First-principles data

## HfSnO<sub>4</sub> in Cmmm, No. 65, 1/1 superlattice
DFT-r2SCAN results
mean distance from Hf to its 6 nearest neighbours: 2.075 Å

## Ba<sub>4</sub>HfSnO<sub>8</sub> in Cmmm, No. 65
DFT-r2SCAN results
mean distance from Hf to its 6 nearest neighbours: 2.077 Å

## HfZrPt<sub>2</sub>Se<sub>4</sub>Te<sub>4</sub> in Cm, No. 8
r2SCAN+D3(BJ) results
mean distance from Hf to its 6 nearest neighbours: 2.775 Å
mean distance from Zr to its 6 nearest neighbours: 2.796 Å

## Zn<sub>2</sub>HfSnO<sub>6</sub> in P2<sub>1</sub>/c, No. 14
DFT-r2SCAN results
mean distance from Hf to its 6 nearest neighbours: 2.088 Å
mean distance from Sn to its 6 nearest neighbours: 2.068 Å

## Sr<sub>2</sub>Hf<sub>2</sub>ZrO<sub>8</sub> in C2/m, No. 12
DFT-HSE06 results
mean distance from Hf to its 6 nearest neighbours: 2.105 Å
mean distance from Zr to its 6 nearest neighbours: 2.101 Å

## Hf2ZrTi3N6 in C2/m
DFT-r2SCAN results
mean distance from Hf to its 6 nearest neighbours: 2.223 Å
mean distance from Zr to its 6 nearest neighbours: 2.254 Å

## Y<sub>3</sub>HfZr<sub>2</sub>P<sub>6</sub> in C2/m, No. 12
DFT-r2SCAN results
mean distance from Hf to its 6 nearest neighbours: 2.654 Å
mean distance from Zr to its 6 nearest neighbours: 2.677 Å